DFT (r2SCAN) run on amorphous InGaZnO4 (a-InGaZnO4), O atom (bonded to 2 Ga and 1 Zn; 3.16 Å from the defect) at interstitial H (charge -1; as a hydroxyl; nearest metals Zn at 2.4 Å, Zn at 2.6 Å, In at 2.8 Å, In at 2.8 Å and In at 2.9 Å) (remark: not checked against measurements; a learned potential made the glass; it may ionize in a larger cell; metals trap two of the electrons, and in HSE06 such forms are almost never as stable as charge +1; without the cell's charged background, about 0.2 eV higher per unit of positive charge; with the core hole its sign may differ) finished: initial-state O 1s binding-energy shift (relative to its element's mean in the defect-free film) = -0.03 eV, initial-state O 1s binding-energy shift (relative to the same atom without the defect) = 0.02 eV